Simulation summary

[r2SCAN+rVV10] BeTe(110)/BaZnO₂(01-12): work of separation = 1.63 J m-2, closest atomic contact across the interface = 1.53 Å, interfacial dipole energy = 1.52 eV
[r2SCAN+rVV10] R-3m TlBiS2(10-11) on Fd-3m Si(100), fit 3: work of separation = 1.28 J m-2, closest atomic contact across the interface = 2.15 Å, interfacial dipole energy = -0.848 eV
[r2SCAN+rVV10] NdAlO₃(0001)/rhombohedral Al₂O₃(01-12): work of separation = 2.00 J m-2, closest atomic contact across the interface = 1.85 Å, interfacial dipole energy = -1.57 eV
[r2SCAN+rVV10] NbB₂(11-20)/TiSi(001), coincidence cell 2: work of separation = 3.15 J m-2, closest atomic contact across the interface = 2.04 Å, contact potential difference V_CPD = 0.885 eV
[r2SCAN+rVV10] I41/amd ScVO4(101) on F-43m ZnS(110): work of separation = 0.619 J m-2, closest atomic contact across the interface = 2.08 Å, interfacial dipole energy = -0.938 eV
[r2SCAN+rVV10] P63mc MoN(11-20) on R3m ZrCl2(0001) (remark: this method failed a lab check: work of separation): work of separation = 0.514 J m-2
[r2SCAN+rVV10] ZrGe(001)/hexagonal NbN(10-11): work of separation = 3.20 J m-2, closest atomic contact across the interface = 2.36 Å, contact potential difference V_CPD = 0.181 eV
[r2SCAN+rVV10] CsCl(110)/GeS(001): work of separation = 0.218 J m-2, closest atomic contact across the interface = 3.06 Å, interfacial dipole energy = -0.759 eV